DFT results

PBE0-D3(BJ)//ωB97X-D3(BJ) run on gas-phase DI process e⁻ + WCl5(NCO) → 2e⁻ + WCl5⁺ + NCO (remark: not checked against measurements) finished: thermochemical threshold energy at 0 K = 11.25 eV
r²SCAN+rVV10 run on hydrogenated amorphous silicon carbonitride (SiCN:H) with 39% H (modelled as Si36N22C28H54), one NO molecule, at one cell's lowest site, centred 2.8 Å from the nearest atom of the undisturbed glass, closest contact N to H 2.51 Å, at rest (remark: the glass is a bond-switching model; the search can miss sites where the gas takes an electron or reacts) finished: harmonic wavenumber of the guest with the glass held still (highest mode) = 1960 cm-1, harmonic wavenumber of the guest with the glass held still (2nd highest mode) = 140 cm-1, harmonic wavenumber of the guest with the glass held still (3rd highest mode) = 90 cm-1, harmonic wavenumber of the guest with the glass held still (4th highest mode) = 90 cm-1, harmonic wavenumber of the guest with the glass held still (5th highest mode) = 60 cm-1
r²SCAN+rVV10 run on α-cristobalite SiO2(101) with 4.9 single silanols per nm², reaction O-H* + Hf(MeCp)2Me(OMe) → O-Hf(MeCp)Me(OMe)* + MeCpH (first ligand exchange), 1.63 nm² cell finished: length of the new Hf-O bond in the product = 1.96 Å
r²SCAN + transition-state theory with r²SCAN vibrations run on LuSi [Cmcm], Si on Lu's site paired with one Lu vacancy (remark: this method missed its lab check on diffusion in compounds; its lowest form is 2 × Lu vacancy plus Si interstitial; a lower path may exist) finished: log10 of the defect's own diffusion coefficient in cm²/s at 300 °C (along c) = -17.3
r²SCAN with HSE06 band edges run on orthorhombic Ta3N5, boron at the nitrogen position, site 4c, CN = 4 (Ta), d_mean = 2.14 Å, Δμ(B) = -1.73 eV, Δμ(N) = -1.02 eV vs. elemental references (remark: a lower state may be missing; not checked against measurements) finished: formation energy with Fermi level at valence band top (charge +4) = -2.99 eV, formation energy with Fermi level at valence band top (charge 0) = 4.38 eV
HSE06 run on zinc-blende Si0.5Ge0.5, boron at the germanium position, ordered alloy, lowest-energy configuration for each charge state (remark: not checked against measurements) finished: change in formation energy at a hydrostatic volume change of -1.5% (charge -1, Fermi level at the valence band top) = -183 meV, change in formation energy at a hydrostatic volume change of +1.5% (charge -1, Fermi level at the valence band top) = 174 meV, change in formation energy at -2% biaxial strain in the (001) plane (charge -1, Fermi level at the valence band top) = -416 meV, change in formation energy at +2% biaxial strain in the (001) plane (charge -1, Fermi level at the valence band top) = 124 meV, change in formation energy at -1% strain under uniaxial stress along [110] (charge -1, Fermi level at the valence band top) = -146 meV, change in formation energy at +1% strain under uniaxial stress along [110] (charge -1, Fermi level at the valence band top) = 32 meV
ωB97M-V//ωB97X-D3(BJ) run on polar dissociation of an isolated TeH(NCO) molecule to Te(NCO)⁺ and H⁻ by electron impact (remark: not checked against measurements) finished: thermochemical threshold energy at 0 K = 10.52 eV
ωB97M-V//r²SCAN+rVV10 run on fluorinated α-phase Al2O3(0001) with 15.3 F per square nanometre, reaction Al(CH3)* + F* + CH4(g) → Al(CH3)2* + HF(g) at a top Al atom (originally bonded to 3 O and 3 F), 1.37 nm² surface cell (remark: not checked against measurements) finished: reaction energy of the ligand's uptake = 3.18 eV